DFT results

Mo2Ir3Zn in P4/mmm by DFT (r2SCAN) => G 152 GPa, elastic modulus (E) 387 GPa, lateral contraction ratio ν 0.27, theoretical density 16 g/cm3, incompressibility K 284 GPa, elastic anisotropy index Aᵁ 0.50
Zr4AuGa3 in Pmm2 by DFT (r2SCAN) => G 52.1 GPa, elastic modulus (E) 137 GPa, lateral contraction ratio ν 0.32, theoretical density 8.14 g/cm3, incompressibility K 123 GPa, elastic anisotropy index Aᵁ 3.7
CaHfIr2Al in I-4m2 by DFT (r2SCAN) => G 37.2 GPa, elastic modulus (E) 102 GPa, lateral contraction ratio ν 0.37, theoretical density 10.5 g/cm3, incompressibility K 129 GPa, elastic anisotropy index Aᵁ 0.74
Hf4RhIr2 in R-3m by DFT (r2SCAN) => G 62.5 GPa, elastic modulus (E) 168 GPa, lateral contraction ratio ν 0.34, theoretical density 14.9 g/cm3, incompressibility K 180 GPa, elastic anisotropy index Aᵁ 0.08